First-principles data

- hexagonal Sc3In (P63/mmc, no. 194): r²SCAN0 ΔH_f -0.4 eV per atom